Computed values

crystal  symmetry  functional  remark  energy of mixing from ZnGaAlO4 and MgGaAlO4 in the Imma structure [meV/atom]
MgZnGa2Al2O8  Imm2  LAK  doubtful: it includes the strain energy of another functional's geometry  -1.123